At the PBE0@PBE level, Al₃B₂InN₆ [Cm, monoclinic] shows a computed Eg^dir of 3.062 eV.
According to B3LYP, Ge₄SSeTe₂ [Pm, monoclinic] has a computed Eg^dir of 1.466 eV.
At the DFT (LDA) level, As₂Sc₂Se₂Zr [Pmmm, orthorhombic] shows a maximum distance from Sc to its first-shell neighbors of 2.654 angstrom.
According to MACE-MPA-0+D3(BJ) (machine-learned potential), ZnGa6SiN8 [Pm] has a V/N of 11.2 A^3/atom.
According to DFT-PBE, the cadmium manganese telluride CdMnTe₂ [R3m, rhombohedral] (remark: not the ground state) has an elastic constant C44 of 10.91 GPa, a maximum atom-resolved spin moment of 4.318 Bohr magnetons, a VRH Poisson's ratio of 0.348, an isotropic aggregate VP of 3.230 km/s, a vt (polycrystal) of 1.559 km/s and a Debye temperature (elastic) of 161.0 K.
At the PET-MAD-S 1.6 (machine-learned potential) level, Cs₂S₄Si [C2/m, monoclinic] shows a Hill shear modulus of 8.21 GPa, a Young's modulus E in the Hill approximation of 20.88 GPa, a VRH Poisson's ratio of 0.271, an isotropic aggregate VP of 2.898 km/s, a vt (polycrystal) of 1.624 km/s and a Debye temperature (elastic) of 169.2 K.
According to PET-OMAD-S (machine-learned potential), the hafnium zirconium nitride Hf₅ZrN₆ [C2/m, monoclinic] has a formation enthalpy of -1.95 eV/atom.
According to DFT-r2SCAN, HINaRb [P4mm, tetragonal] (+1% uniaxial strain along [001]) has a computed Eg^dir of 4.103 eV.
At the DFT-PBEsol level, GePt₈Si₇ [Pm, monoclinic] shows a unit-cell edge length a of 5.937 angstrom, a b-axis length of 3.615 angstrom, a unit-cell parameter c of 11.23 angstrom, a density ρ of 12.61 g/cc, a ⟨dNN⟩ of 2.425 angstrom and an angle β between the conventional lattice vectors a and c of 90.10 deg.
According to AM05, a 2D sheet of BiSbTe₃ has an E_vac − E_VBM of 5.00 eV.
At the DFT (LDA) level, the lead scandium selenide Pb₂Sc₂Se₅ [P-3m1, trigonal] (remark: doubtful: the gap is so narrow that the bands may be inverted) shows a hole conductivity effective mass (directional harmonic mean) of 0.414 m₀.
According to SevenNet-l3i5 (machine-learned potential), the indium iron oxide InFe₃O₆ [R3, rhombohedral] has a V/N of 11.2 A^3/atom.
At the DFT-PBEsol level, Co2CuAl2 [I4/mmm] (remark: without LO-TO splitting) shows a maximum zone-center phonon frequency (no LO-TO splitting) of 318 cm-1.
According to LAK, the W-Ni compound W₅Ni [Cmmm, orthorhombic] (at 7.5 GPa) has a DOS near EF (about ±0.2 eV) of 0.591 states/eV per atom.
According to DFT-PBE, the Tl-Ga-Bi compound TlGaBi₂ [P4/mmm, tetragonal] (at 1.5 GPa) has a unit-cell edge length a of 4.790 angstrom, a unit-cell parameter c of 4.983 angstrom, a density ρ of 10.05 g/cc, a ⟨dNN⟩ of 3.387 angstrom, a d_min(Tl–first shell) of 3.387 angstrom and a maximum distance from Tl to its first-shell neighbors of 3.456 angstrom.
According to DFT-PBE, the Ir-Ni-Cu compound IrNiCu₂ [Pmm2, orthorhombic] has a density ρ of 12.56 g/cc, a ⟨dNN⟩ of 2.565 angstrom, a unit-cell edge length a of 2.601 angstrom, a b-axis length of 3.673 angstrom, a unit-cell parameter c of 5.230 angstrom and an Ir-site bond length averaged over the 12 nearest neighbours of 2.608 angstrom.